bcc Cs: calculated and measured properties

Transverse speed of sound
- calculated, r²SCAN: 0.61 km/s
- calculated, PET-MAD-S 1.6 (machine-learned potential): 0.793 km/s
- experiment: 590 m/s, or 0.59 km/s (bcc)

C44
- calculated, PET-OMAD-S (machine-learned potential): -9.88 GPa
- calculated, r2SCAN+D4: 1.3 GPa
- calculated, r²SCAN: 1.21 GPa
- calculated, GGA-PBE: 1.41 GPa
- calculated, PW91: 1.41 GPa
- calculated, vdW-DF: 4.66 GPa
- calculated, optB88-vdW: 1.83 GPa
- calculated, GGA-PBEsol: 1.46 GPa
- calculated, PET-OMat-S (machine-learned potential): -5.41 GPa
- calculated, DFT-LDA: 1.93 GPa
- calculated, r2SCAN+D3: 1.3 GPa
- calculated, PET-MAD-S 1.6 (machine-learned potential): 0.78 GPa
- calculated, MACE-MPA-0 (machine-learned potential): 3.45 GPa
- calculated, r2SCAN+rVV10: 1.3 GPa
- experiment: 1.44 GPa (bcc, single crystal, 280 K)
- experiment: 1.48 GPa (bcc, single crystal, 78 K)
- experiment: 1.5 GPa (bcc, 298 K)